Relaxed structures from a DFT study of the gas-phase protolysis Al(C2H5)2Cl + HCl → Al(C2H5)Cl2 + C2H6

They can include metastable forms and fragments. Learned potentials proposed many of the starting structures.

The reactants' complex (1 Al, 4 C, 2 Cl and 11 H atoms, singlet), relaxed in ωB97X-D3(BJ):
18
pbc="F F F"
Al -0.297 0.115 0.036
C -0.601 -0.606 -1.748
H -1.657 -0.934 -1.801
H -0.011 -1.536 -1.855
C -0.297 0.358 -2.905
H 0.761 0.669 -2.904
H -0.898 1.278 -2.828
H -0.501 -0.09 -3.892
C -0.306 -0.892 1.704
H -1.342 -1.241 1.878
H 0.282 -1.817 1.557
C 0.198 -0.124 2.934
H 0.158 -0.73 3.855
H -0.397 0.786 3.11
H 1.244 0.201 2.807
Cl -0.599 2.237 0.237
Cl 2.3 0.544 -0.153
H 1.963 1.784 -0.032
